Simulation summary

At the r²SCAN level, SrLaMn3Pd9Sb3P4 in P-6 shows a density of 8.09 g/cm³, an energy above competing phases of 44 meV/atom, a cohesive energy of 4.21 eV/atom and a states at Fermi level of 0.38 per eV per atom.
According to r2SCAN+rVV10, Zn3AlAs3 in C2/m has a density of 5.08 g/cm³, an energy above competing phases of 19 meV/atom and a cohesive energy of 2.86 eV/atom.
According to r2SCAN+DMFT at 600 K, paramagnetic, Al3MoO6 in R3 (double counting: following, bands: r2scan, kelvin: 600) has a paramagnet's largest lasting local moment along one axis by DMFT of 2.82 μB and a largest instantaneous local moment along one axis by DMFT of 2.97 μB.
According to r2SCAN+U, MnTiIrO6 in Cmm2 has a density of 7.11 g/cm³, an energy above competing phases of 17 meV/atom and a states at Fermi level of 0.19 per eV per atom.
At the r²SCAN level, Nb5O6 in C2/m shows a density of 6.84 g/cm³, a cohesive energy of 6.74 eV/atom and a states at Fermi level of 0.292 per eV per atom.
At the PBEsol+DMFT at 600 K with a fixed double counting, paramagnetic level, Fe3CoAl4 in I4/mmm (double counting: fixed, bands: pbesol, kelvin: 600) shows a paramagnet's gap by DMFT of 0.0 eV, a mass enhancement by DMFT of 1.87, an electronic heat capacity coefficient γ by DMFT, per formula unit of 46.5 mJ/(mol K²), a paramagnet's largest lasting local moment along one axis by DMFT of 0.75 μB and a largest instantaneous local moment along one axis by DMFT of 1.80 μB.
According to r2SCAN+rVV10, Cu2VS2 in P-1 has a density of 5.35 g/cm³, an energy above competing phases of 125 meV/atom, a cohesive energy of 4.49 eV/atom and a states at Fermi level of 0.23 per eV per atom.
At the r²SCAN level, SrScZrN3 in P21/m shows a volume of 13.4 Å³/atom.